Computed values

Task: estimate the DFT (PBEsol) result for Sn substituting for Ga (Sn(Ga)) in orthorhombic AlGaN2 in Pmn2_1 (1-in-8 replacement).
Answer: lattice parameter a 3.169 angstrom, b-axis lattice constant 5.498 angstrom, lattice parameter c 5.154 angstrom, average bond length at the dopant site (4 nearest neighbors) 2.122 angstrom and ΔV/V (per-atom volumes) 2.882 %

Task: estimate the DFT (PBEsol) result for P substituting for N (site 3 of 6) in InGaN2 in P3m1 (1 in 18).
Answer: lattice parameter a 3.389 angstrom, lattice parameter c 16.64 angstrom, average bond length at the dopant site (4 nearest neighbors) 2.281 angstrom and ΔV/V (per-atom volumes) 3.255 %